Simulation summary

Task: estimate the r2SCAN meta-GGA result for the (11-20) surface plane of Ir3Co4 in R-3m (film 6.6 angstroms in thickness).
Answer: WF 4.58 eV

Task: estimate the DFT (PBEsol) result for a thin (100)-oriented layer of Zr2ZnAl (t_film ≈ 11 Å, surface ∥ parent {110}_tet, In replacing the outermost Al).
Answer: WF 3.92 eV